At the DFT-PBEsol level, a P-on-Se substitution in Hf6PtSe2 in P31m, no. 157 (on 1 of 12 sublattice sites) shows a density of electronic states g(E) within roughly 0.4 eV on either side of the Fermi level of 0.562 states/eV per atom. At the hybrid DFT (HSE06) level, HfTiGe2O8 in Cm, no. 8 shows a lattice parameter along the a axis of 10.47 Å, a cell length b of 3.764 Å and a c-axis length of 7.513 Å. At the PET-MAD-S 1.6 (machine-learned potential) level, Hf2ZrTi3N6 in Cm, no. 8 shows a B0 of 228 GPa. According to DFT (r2SCAN), a neutral Pd-site vacancy (site 3 of 4) in Ca2Pd9Bi in P4/mmm, no. 123 (24-atom supercell) has a mean outward NN displacement Δr around the defect of 0.013 Å and a maximum host-atom displacement Δr_max of 0.060 Å. According to DFT-PBEsol, the (110) surface of Sc5Pd4Al in P4/mmm, no. 123 (d_slab = 9.3 Å) has a calculated bandgap energy of 0.00 eV. At the hybrid DFT (HSE06) level, a neutral Pt vacancy (site 1 of 5) in Pt5Ni3Si8 in Pm (32-atom cell) shows a density of electronic states g(E) within roughly 0.4 eV on either side of the Fermi level of 0.192 states/eV per atom. According to GAM, the (100) surface of Rb2NiH4 in I4/mmm, no. 139 (d_slab = 14.6 Å) has a VBM depth below vacuum of 3.22 eV. At the DFT-PBEsol level, an Ag-on-In substitution in Pt8In2P in Cmmm, no. 65 (on 1 of 6 sublattice sites) shows a density of electronic states g(E) within roughly 0.4 eV on either side of the Fermi level of 0.557 states/eV per atom. At the DFT (r2SCAN) level, As substituting for Cu in NiAs-type SnCu in P63/mmc (6.25% As) shows a density of electronic states g(E) within roughly 0.4 eV on either side of the Fermi level of 0.342 states/eV per atom. At the DFT (r2SCAN) level, LaY2Fe2Ni7 in C2, no. 5 shows a ρ of 7.744 g/cc, a mean distance to the closest neighbouring atom of 2.552 Å, a lattice parameter along the a axis of 8.900 Å, a cell length b of 4.923 Å, a c-axis length of 8.750 Å and a β (conventional cell) of 110.1 °. At the rVV10 level, RhMn3Te8 in R-3m, no. 166 shows a formation energy per atom of -0.20 eV atom⁻¹. According to WC, the (001) surface of Y2Te3 (yttrium sesquitelluride) in Fddd, no. 70 (d_slab = 19.3 Å) has an EA of 4.16 eV. According to rev-vdW-DF2, In substituting for Cd (next to 4 Te) in Cd3Hg2STe4 in P1 (1 in 9) (remark: doubtful: it includes the strain energy of another functional's geometry) has a substitution energy of 0.53 eV. According to DFT (r2SCAN), UNi4Pt in R3m, no. 160 has a density of electronic states g(E) within roughly 0.4 eV on either side of the Fermi level of 1.158 states/eV per atom, a Voigt–Reuss–Hill shear modulus of 80.57 GPa, a VRH-averaged elastic modulus E of 213.8 GPa, a highest phonon frequency at q = 0 for the cell used in the calculation of 375.8 1/cm, a Hill-averaged Poisson ratio of 0.327 and a longitudinal wave velocity of the polycrystalline aggregate of 4.818 km/s. At the PET-OMAD-S (machine-learned potential) level, the (010) surface of PtSeTe in P21/m (9.8 Å film) shows a specific surface energy of 0.97 J/m². According to DFT-PBEsol, a neutral Sb-site vacancy in Heusler MnNi2Sb (32-atom supercell) (remark: doubtful) has a M_tot per cell of 32.51 Bohr magnetons. According to r²SCAN+SOC, ordered Cs0.75Rb0.25F2 in Immm, no. 71 has a formation energy per atom of -1.86 eV atom⁻¹. According to DFT (r2SCAN), the (100) surface of YbGa2Al2 in I4/mmm, no. 139 (d_slab = 6.2 Å) has a mean distance to the closest neighbouring atom of 2.667 Å, a geometric slab thickness excluding atomic radii of 4.476 Å and a shortest nearest-neighbor distance of 2.478 Å. At the HSEsol level, a sheet of CoPtSe4 (remark: doubtful) shows a work function Φ of 6.05 eV. At the DFT-PBEsol level, Mn3Al2Si3 in P-1 shows a density of electronic states g(E) within roughly 0.4 eV on either side of the Fermi level of 0.608 states/eV per atom, a spin polarization near the Fermi level of -41.63 % and a largest local spin magnetic moment μ_spin of 0.973 Bohr magnetons. At the MS-B86bl level, the (11-20) surface of MgHg3ZnTe5 in R3m, no. 160 (d_slab = 9.1 Å) shows a VBM depth below vacuum of 5.05 eV. According to r²SCAN+D3(BJ), the (11-20) surface of InAl3PAs3 in P3m1, no. 156 (d_slab = 8.1 Å) has a VBM depth below vacuum of 5.64 eV. At the PET-OMat-S (machine-learned potential) level, V5MnRu6 in Cmmm, no. 65 (remark: not the ground state; without LO-TO splitting) shows a top zone-centre optical mode of 285 1/cm. At the BEEF-vdW level, the (001) surface of PdAu3Sn6 in P21/c, no. 14 (d_slab = 19.2 Å) (remark: doubtful: the cells may differ in a second way, such as a distortion that only some of them made, so their differences needn't come from the stated change) shows a work function Φ of 4.29 eV.